Simulation summary

- a Ge dangling bond (backed by two Si and one Ge) near the interface of SiO2 on relaxed Si0.25Ge0.75(001), 0.9 Å into the Si0.25Ge0.75 from interface 1, total charge 0, reaction: Ge-H + HF → Ge-F + H2: r²SCAN (remark: one path at one site in one model; an end point may not be fully relaxed; not checked against measurements) initial state (IS) energy with the noninteracting neutral passivated defect and HF gas molecule as the reference -0.26 eV, E$_{TS}$ − [E(neutral passivated site) + E(HF, gas)] 1.49 eV, product-state energy referenced to the isolated neutral passivated defect and gaseous HF 0.57 eV, reaction energy from isolated reactants to isolated products -0.40 eV